First-principles data

Within MACE-MPA-0 (machine-learned potential), tetragonal LaYCu2Sb4 [P4mm] is found to have a frequency of the lowest Γ-point optical mode (negative values denote imaginary frequencies) of 16.93 cm^-1.
monoclinic SnSi5C4Ge2 [Cm] was studied in SevenNet-l3i5 (machine-learned potential), where its frequency of the lowest Γ-point optical mode (negative values denote imaginary frequencies) equals 75.70 cm^-1.
Within MEAM (force field), hexagonal close-packed titanium (+1% equibiaxial strain in (0001), other strain components zero) is found to have a frequency of the lowest Γ-point optical mode (negative values denote imaginary frequencies) of 132.4 cm^-1.
Within PET-MAD-S 1.6 (machine-learned potential), Sc3TiN4 [Pm-3m] is found to have a frequency of the lowest Γ-point optical mode (negative values denote imaginary frequencies) of 178.3 cm^-1.
Within PBEsol, rhombohedral Ru4GeSi3 [R3] is found to have a frequency of the lowest Γ-point optical mode (negative values denote imaginary frequencies) of 149.2 cm^-1.
hexagonal Sc5AlN6 [P-6m2] was studied in PET-OMAD-S+D3(BJ) (machine-learned potential), where its frequency of the lowest Γ-point optical mode (negative values denote imaginary frequencies) equals 139.4 cm^-1.
rhombohedral CdIn4As4Se [R3m] was studied in MACE-MPA-0 (machine-learned potential), where its frequency of the lowest Γ-point optical mode (negative values denote imaginary frequencies) equals 27.02 cm^-1.
CoCu2Ni [Cmmm] was studied in EAM (force field), where its frequency of the lowest Γ-point optical mode (negative values denote imaginary frequencies) equals 120.2 cm^-1.
trigonal AlGa3N4 [P3m1] (-2.25% uniaxial deformation along [11-20], cell otherwise fixed) was studied in GFN1-xTB (tight binding), where its frequency of the lowest Γ-point optical mode (negative values denote imaginary frequencies) equals 72.18 cm^-1.
Within PET-OMat-S (machine-learned potential), PdNi3Ge2Si2 [Pm] is found to have a frequency of the lowest Γ-point optical mode (negative values denote imaginary frequencies) of 109.3 cm^-1.
Zn2SeTe [P3m1] was studied in PBE, where its frequency of the lowest Γ-point optical mode (negative values denote imaginary frequencies) equals 44.36 cm^-1.
monoclinic ZrTa2W2Cr [C2/m] was studied in PBEsol, where its frequency of the lowest Γ-point optical mode (negative values denote imaginary frequencies) equals 95.47 cm^-1.
Sr2ScNbO6 [I4/m] was studied in MACE-MPA-0 (machine-learned potential), where its frequency of the lowest Γ-point optical mode (negative values denote imaginary frequencies) equals -63.66 cm^-1.
Within PBE, tetragonal YIn2AlN4 [I4/mmm] (2 GPa) is found to have a frequency of the lowest Γ-point optical mode (negative values denote imaginary frequencies) of -292.4 cm^-1.
Within Stillinger-Weber (force field), hexagonal zinc monosulfide is found to have a frequency of the lowest Γ-point optical mode (negative values denote imaginary frequencies) of 85.19 cm^-1.
ZB indium monoarsenide (biaxial ε∥ = -2.4%, (001) plane) was studied in PET-OMAD-S+D3(BJ) (machine-learned potential), where its frequency of the lowest Γ-point optical mode (negative values denote imaginary frequencies) equals 222.2 cm^-1.